Simulation summary

isolated Ti adatom on the bare GaN(10-10) surface / HSE06//r2SCAN+rVV10 (remark: the same calculation in r2SCAN+rVV10 missed its lab check on barriers; the adatom is metastable, as it's lower once it enters or rearranges the surface; assumes that the spin changes freely along the path) / Ea for hopping along the fast-diffusion direction 0.675 eV / activation energy for adatom hopping in the second easiest direction 2.572 eV
C-doped InP (F-43m, 6.25% of In sites substituted, 1.2×10²¹ cm⁻³), periodic array of neutral dopants, at the undoped r2SCAN+rVV10 lattice, site symmetry 3m, no spin-orbit coupling / LAK on r2SCAN geometries (remark: not checked against measurements; another form is close in energy, and other methods may prefer it) / total moment μ_tot per dopant 1 μ_B / site-projected magnetic moment of C 0.34 μ_B / magnetic moment on the neighbours of C 0.01 μ_B
wurtzite ZnO with Be on 8.33% of the cation sites, (0001) film at +2% biaxial strain, one quasi-random Zn44Be4O48 cell / r2SCAN+rVV10 / cell volume per cation 22.83 Å^3 / unit-cell c/a ratio 1.547 / mean wurtzite u value 0.3900 / mean of the two in-plane normal stresses (positive in tension) 4.5 GPa
a-In–Ga–Zn–O with cation ratio In:Ga:Zn = 2:1:3, nearest metal to an H on metal at interstitial H (charge -1) / r2SCAN ΔSCF (remark: not checked against measurements; a learned potential made the glass; without the cell's charged background, about 0.2 eV higher per unit of positive charge; some sites aren't minima in HSE06; most sites probably have a lower form) / average Zn 2p binding energy shift for 4 sites occupied by Zn, with respect to the Zn average in the defect-free film 0.16 eV / Zn 2p CLS (min. of 4 Zn sites, site BE minus average Zn BE in the defect-free film) -0.34 eV / Eb(Zn 2p, highest of 4 Zn sites) − Eb(Zn 2p, defect-free film mean) 0.64 eV
titanium(III) nitride (space group #225), in biaxial tension in (100), equal strains in the plane, free along its normal / r2SCAN (remark: past the first instability in r2SCAN) / change in volume when biaxially strained by 18% 31.1 % / change in volume when biaxially strained by 20% 35.0 %
aqueous [Ce(H2PO4)(H2O)7]²⁺, square antiprismatic, doublet, ligand bound by 1 phosphoryl O, protonated at phosphoryl O ×2; ligand, in any protonation state: phosphate / ωB97M-V/SMD//B3LYP-D4 with no outer waters / intrinsic atomic orbital (IAO) charge of the Ce atom 1.54 e / H₂PO₄ ligand charge (IAO) -0.71 e / mean IAO charge of the aqua ligands 0.17 e / most positive H atomic charge (IAO) 0.436 e / spin population ρs(Ce) 1.01
gaseous SiCl3, name: silicon trichloride / B2GP-PLYP-D3(BJ)//ωB97X-D3(BJ) (remark: not checked against measurements) / vertical IP 9.12 eV / vertical EA 1.82 eV / anion vertical electron detachment energy (VEDE) 3.69 eV
reaction Ru(cod)(CO)3(g) + 2 HCHO(g) → Ru(s) + 4 C2H2(g) + 5 CO(g) + 4 H2(g), cod: 1,5-cyclooctadiene / rev-vdW-DF2 (remark: this method missed its lab check, putting depositions too far uphill) / reaction energy (electronic) 13.22 eV / Gibbs free energy change at 200 °C for gaseous reactants and products each at 1 bar 4.76 eV / Gibbs free energy change at 300 °C for gaseous reactants and products each at 1 bar 3.27 eV / Gibbs free energy change at 400 °C for gaseous reactants and products each at 1 bar 1.78 eV